We ran r2SCAN+rVV10 on a surface Ga atom (bonded to 5 O and F; 2.9 Å below the adsorbate-free surface's top heavy atom) beside reacted SiMe3Cl (split into C3H9Si (on F) and Cl (on Ga)) on fluorinated β-Ga2O3(010) with 2.9 terminal F/nm² and 8.7 bridging F/nm² (adsorbed at an areal density of 0.73/nm²) (remark: the surface is metastable, as it has a lower form; other products may be lower) and found that its shortest Ga–O bond is 1.91 Å, its largest bond length d(Ga–O) is 2.08 Å and its interatomic distance between bonded Ga and F atoms is 2.01 Å.